r2SCAN+SOC predicts that Pd2Pt3Fe4 (C2/m, no. 12) has a magnetic moment per atom of 1.6 μB per atom.
optB88-vdW gives a neutral v_Pt center in PdPt2F9 (P321, no. 150) (36-atom cell) (remark: doubtful: a missing or small moment may come from starting with too little spin, or none) a N(E) within ~0.4 eV of EF of 0.440 states/eV per atom.
MS-B86bl gives a neutral Cd_Pb center in CdPb2SeTe2 (P-3m1, no. 164) (24-atom cell, from the pure elements) (remark: doubtful: it includes the strain energy of another functional's geometry) a ΔEf of 0.3 eV.
hybrid DFT (HSE06) predicts that a (10-10) slab of AlCr2 (P-3m1, no. 164) (7.0 Å film) has a WF of 3.8 eV.